Computed values

Crystal & Space group & Case & Method & Remark & Result \\
\hline
LiCaCuSiS4 & P21/c & - & a fit to the RPA's screening (on r2SCAN's bands) & - & inverse screening radius 1.25 Å⁻¹ \\
Sc2SCl2 & P-3m1 & - & r2SCAN & - & enthalpy of formation -2.22 eV/atom \\
Ga2MoO6 & No. 136 & - & r2SCAN's bands fitted to HSE06's (with spin-orbit coupling) & - & SOC-included HSE06 gap of the input bands 2.00 eV \\
CaCl6Cs2Ge & No. 225 & - & r2SCAN+rVV10 & - & modulus of rigidity (G) 17 GPa; modulus of elasticity 43 GPa \\
LuO6TaTi & No. 14 & - & HSE06 & - & calculated smallest direct band-gap energy Eg,dir 5.27 eV; density 8.01 g/cm³; signed distance to the hull of all other phases (positive above) 3 meV/atom \\
Al5Si3 & No. 51 & - & r2SCAN & - & density 2.59 g/cm³; signed distance to the hull of all other phases (positive above) 58 meV/atom; atomization energy per atom 3.94 eV/atom; density of states at the Fermi level 0.26 per eV per atom \\
La3Mg2O9Ta & No. 14 & temperature: 600 & r2SCAN & - & relative weight of four-phonon processes in the scattering of heat-conducting phonons at 600 K (r2SCAN Boltzmann transport) 8.1 %; phonon mean free path at 50% cumulative lattice thermal conductivity at 600 K (BTE, r2SCAN) 16.5 nm \\
Ge2PbRh3 & No. 189 & - & r2SCAN & - & volume 17.6 Å3/atom \\
BeLi6O4 & No. 137 & - & r2SCAN & - & net magnetic moment μ 0.00 μB per atom \\
TmCoH3 & Cmcm & - & r2SCAN & - & enthalpy of formation -0.57 eV/atom \\
B5BeTi3 & No. 155 & - & r2SCAN & - & enthalpy of formation -0.95 eV/atom \\
MgWSiO6 & P312 & - & r2SCAN & - & modulus of rigidity (G) 177 GPa; modulus of elasticity 433 GPa \\
MgRhBi & Pnma & - & r2SCAN+rVV10 & - & density 8.95 g/cm³; signed distance to the hull of all other phases (positive above) 133 meV/atom; atomization energy per atom 3.63 eV/atom; density of states at the Fermi level 0.52 per eV per atom \\
ReSi12Ti3W2 & No. 181 & - & Meep, on r2SCAN & a lower bound & 365 nm extinction ratio as a wire-grid polarizer 67.6 dB \\
Mg4O5V & No. 166 & temperature: 300 & Boltzmann equation in PET-OMat, on a structure that the potential relaxed and DFT didn't & - & mean phonon thermal conductivity κph at room temperature from the Peierls-Boltzmann equation with a learned interatomic potential 19.94 W/(m·K); lattice thermal conductivity along the most conductive direction at room temperature from the Boltzmann transport equation with a machine-learned potential 22.29 W/(m·K); lowest principal lattice thermal conductivity (LTC) at room temperature from a phonon BTE calculation with a machine learning potential (MLP) 15.23 W/(m·K); ratio of largest to smallest principal lattice thermal conductivity at room temperature from the phonon Boltzmann equation with a machine-learnt potential 1.46; isotropic average of κl at room temperature in the absence of isotopic disorder (MLFF-based Boltzmann transport calculation) 21.27 W/(m·K); mean frequency-normalised phonon linewidth at room temperature from MLIP-based Boltzmann transport 1.05 % \\
CaO6Sn2Sr & No. 148 & - & HSE06 & - & calculated bandgap energy 4.66 eV \\